Within HSE06 on r2SCAN geometries, a Ga atom (bonded to 4 O; 3.80 Å from the defect) at an O vacancy holding one H (charge +1; as H on metal; the missing O was bonded to 3 In; nearest metals In at 2.1 Å, In at 2.1 Å, In at 2.2 Å, Zn at 2.9 Å and Ga at 3.4 Å) in a-InGaZnO4 obtained at a quenching rate of 3 K ps⁻¹ (remark: such values missed their lab check; a learned potential made the glass) is found to have a quadrupole coupling C_Q of ⁷¹Ga of -20.7 MHz.